Computed values

formula, space group, system, theory, remark, result, experiment
ordered GaTe0.75S0.25, -, two-dimensional crystal, PW91, doubtful, IP 5.6 eV, -
Ni2GaBi, Pmc21, "(010) surface, 12.0 Å film", SevenNet-l3i5 (machine-learned potential), -, γ_surf 0.6 J/m2, -
Ta2W3Ge5Si5, Cm, -, r2SCAN meta-GGA, -, DOS within ~0.4 eV of E_F 0.223 states/eV per atom, -
TiO, P-62m, "(10-10) surface, 16.0 Å film", DFT (PBE), -, γ_surf 1.9 J/m2, -
wurtzite cadmium sulphide, -, "neutral missing S atom, supercell of 36 atoms", HSE06@PBE, -, theoretical widest gap in the density of states around E_F 2.729 eV; theoretical energy of the lowest unoccupied state relative to the highest occupied state 2.729 eV, "undoped CdS (greenockite, P63mc): band gap 2.4 eV"
SnGeSiN4, "P21/m, #11", -, DFT (PBEsol), -, B_0 176 GPa, -
LiCa4B3N6, "Im-3m, #229", -, r2SCAN meta-GGA, -, E_f -1.3 eV per atom, -
MgCdZn4O6, P2/m, "neutral Cd-on-Zn antisite (site 2 of 2), 24-atom cell", DFT (PBEsol), -, average outward breathing displacement of the defect's nearest neighbours 0.105 Å; max. displacement of host atoms 0.111 Å, -
ordered Cs0.5Rb1.5PtCl6, "P-4m2, #115", -, MACE-MPA-0 (machine-learned potential), -, S-wave velocity of the polycrystalline material 1.300 km s⁻¹; Debye characteristic temperature from elastic data 135.6 K, -
ε-Ag3Sn, -, "Zn on the Ag site (site 2 of 2), site fraction 1/24", r2SCAN meta-GGA, doubtful: it includes the strain energy of another functional's geometry, substitutional energy 0.3 eV, -
Ge7Si5, "P1, #1", -, PBE+D2, -, theoretical widest gap in the density of states around E_F 0.407 eV; theoretical energy of the lowest unoccupied state relative to the highest occupied state 0.407 eV, -
ordered W0.5Mo0.5STe, "P-6m2, #187", -, rev-vdW-DF2, -, cell parameter a 3.344 Å; c-axis lattice parameter 13.20 Å, -
Mg3ICl5, "P31m, #157", "two-dimensional crystal, thickness 1 layer", PET-OMAD-S+D3(BJ) (machine-learned potential), -, E_f -1.8 eV per atom, -
cobalt tetraboride, "Pnnm, #58", "(010)-oriented surface, 8.0-Å-thick slab", SevenNet-0 (machine-learned potential), -, γ_surf 3.4 J/m2, -
ordered Zr0.2Ti0.8N, "Immm, #71", -, PET-MAD-S 1.6 (machine-learned potential), -, B_0 244 GPa, -
ZnHfO3, "R3c, #161", -, DFT (PBEsol), -, cell volume per atom 11 Å³ per atom, -